r²SCAN+rVV10 run on clean ruthenium (0001) surface, inhibitor layer of imidazole (bound by imidazole → C3H3N2* + ½ H2), 1.57 nm² surface unit cell, packing density 0.6 molecules/nm² (remark: this form may be reached only by further steps) finished: mean length of the C-Ru bonds to the surface = 2.44 Å, mean length of the N-Ru bonds to the surface = 2.13 Å, mean Bader charge of a molecule's largest adsorbed fragment = -0.60 e, change in the cell's dipole moment from the uninhibited surface (positive if its positive end points outward) = 0.24 e Å